Computed values

formula  symmetry  system  functional  remark  formation energy E_f [eV]
Hf4O  R-3, No. 148  neutral Hf-site vacancy (14-fold site), 30-atom supercell, O-rich conditions  r²SCAN+D3(BJ)-ATM  doubtful: it includes the strain energy of another functional's geometry  1.5
Ti3MoAl2  P-3m1, No. 164  neutral Mo-on-Al antisite, 54-atom host supercell, chemical potentials taken from the elemental phases  DFT (LDA)  doubtful: it includes the strain energy of another functional's geometry  0.3
ScAuO3  Cmmm, No. 65  neutral Li interstitial defect, 30-atom host supercell, chemical potentials taken from the elemental phases  DFT (LDA)  doubtful: it includes the strain energy of another functional's geometry  -2.2
Nb2CuC  P63/mmc  neutral Cu vacancy, 32-atom cell, from the pure elements  optB86b-vdW  doubtful: it includes the strain energy of another functional's geometry  1.4
NaLi2Sb  Fm-3m  neutral Li-on-Sb antisite, 32-atom cell, from the pure elements  PBEsol+D3(BJ)  doubtful: it includes the strain energy of another functional's geometry  3.7
Pd14CuBi  Amm2, No. 38  neutral Pd-site vacancy (site 4 of 7), 32-atom host supercell, chemical potentials taken from the elemental phases  hybrid DFT (HSE06)  doubtful: it includes the strain energy of another functional's geometry  1.3
NaIn2BiI6  R3, No. 146  neutral In-site vacancy (site 1 of 2), 30-atom host supercell, chemical potentials taken from the elemental phases  r²SCAN+rVV10  doubtful: it includes the strain energy of another functional's geometry  1.2
AgCu7  Cmmm, No. 65  neutral Ag-on-Cu antisite (site 2 of 3), 32-atom supercell, Cu-rich conditions  PET-OMat-S (machine-learned potential)  -  0.0
Zr4InC2S  P-6m2  neutral S vacancy, 32-atom cell, from the pure elements  DFT (r2SCAN)  -  4.5
YScGa2N4  P2/m, No. 10  neutral N-on-Sc antisite, 32-atom host supercell, chemical potentials taken from the elemental phases  SevenNet-l3i5+D3(BJ) (machine-learned potential)  -  6.9
HfZrGe2As2  P4mm, No. 99  neutral Hf-site vacancy, 24-atom host supercell, chemical potentials taken from the elemental phases  hybrid DFT (HSE06)  doubtful: it includes the strain energy of another functional's geometry  5.6
W2SSe3  Imm2, No. 44  neutral Se-site vacancy (site 3 of 3), 24-atom host supercell, chemical potentials taken from the elemental phases  vdW-DF  doubtful: it includes the strain energy of another functional's geometry  2.1
La2Pd5Ge2  P4/mmm  neutral Pd-on-Ge antisite, 36-atom cell, from the pure elements  DFT (PBEsol)  -  0.5
Hf4AuGeN2  P-6m2, No. 187  neutral Ge-site vacancy, 32-atom host supercell, chemical potentials taken from the elemental phases  hybrid DFT (HSE06)  doubtful: it includes the strain energy of another functional's geometry  2.1
NaAuS2O8  P21/c  neutral S interstitial, 48-atom cell, from the pure elements  WC  doubtful: it includes the strain energy of another functional's geometry  1.4
W2V2S5Se3  P3m1  neutral V vacancy (next to 6 S), 36-atom cell, from the pure elements  rVV10  -  4.7
Mo5S6Se4  Cm, No. 8  neutral S-on-Mo antisite (next to 5 S and 1 Se), 30-atom host supercell, chemical potentials taken from the elemental phases  rev-vdW-DF2  doubtful: it includes the strain energy of another functional's geometry  5.7
Hf3Rh2Al3  P-62m, No. 189  neutral Rh-on-Hf antisite, 24-atom host supercell, chemical potentials taken from the elemental phases  hybrid DFT (HSE06)  doubtful: it includes the strain energy of another functional's geometry  0.6
VAl4O7  Cmcm, No. 63  neutral Al-site vacancy (site 2 of 2), 48-atom host supercell, chemical potentials taken from the elemental phases  DFT (r2SCAN)  -  4.5
Zr2MoSi6  C222, No. 21  neutral Mo-on-Si antisite (next to 1 Mo, 5 Si and 4 Zr), 36-atom host supercell, chemical potentials taken from the elemental phases  r²SCAN+SOC  doubtful: it includes the strain energy of another functional's geometry  2.3
HfTa2Nb2  R-3m, No. 166  neutral Ta-on-Hf antisite, 35-atom host supercell, chemical potentials taken from the elemental phases  DFT (PBEsol)  -  -0.2
Ra2CdBi2  Ibam, No. 72  neutral Bi-site vacancy, 30-atom host supercell, chemical potentials taken from the elemental phases  PET-MAD-S 1.6 (machine-learned potential)  -  2.0
Cd3HgZnS5  P1  neutral Cd vacancy (site 3 of 3), 30-atom cell, from the pure elements  PET-OMAD-S (machine-learned potential)  -  3.9
Ba3Hf2MoO9  P-3m1, No. 164  neutral O-site vacancy (next to 1 Hf and 1 Mo), 30-atom host supercell, chemical potentials taken from the elemental phases  DFT (r2SCAN)  doubtful  5.8
Sc8P3S4  C2/m, No. 12  neutral P-site vacancy (site 2 of 2), 30-atom host supercell, chemical potentials taken from the elemental phases  MACE-MPA-0 (machine-learned potential)  -  3.4
Ta2TiSi3C6  P3m1, No. 156  neutral Si-site vacancy (site 1 of 3), 36-atom host supercell, chemical potentials taken from the elemental phases  PET-OMat-S (machine-learned potential)  -  5.3
barium disilicide  P6/mmm, No. 191  neutral Ba self-interstitial, 36-atom supercell, Ba-rich conditions  DFT (r2SCAN)  -  3.2
MgCd2Zn5O8  Pm, No. 6  neutral O-site vacancy (site 3 of 8), 32-atom host supercell, chemical potentials taken from the elemental phases  SevenNet-0+D3(BJ) (machine-learned potential)  -  2.4
HfPdSi  Pnma, No. 62  neutral Al interstitial defect, 24-atom host supercell, chemical potentials taken from the elemental phases  r²SCAN+D3(BJ)-ATM  -  5.2
KMgAgS2  P2/c, No. 13  neutral S-on-Ag antisite, 40-atom host supercell, chemical potentials taken from the elemental phases  DFT (r2SCAN)  -  1.3
Nb5SnGe2  Fmmm, No. 69  neutral Ge-site vacancy (site 1 of 2), 32-atom host supercell, chemical potentials taken from the elemental phases  DFT (PBEsol)  -  3.1
Ta2Pd  P4/nmm, No. 129  neutral Ta-site vacancy (next to 1 Pd and 13 Ta), 24-atom supercell, Ta-rich conditions  r²SCAN+SOC  doubtful: it includes the strain energy of another functional's geometry  3.5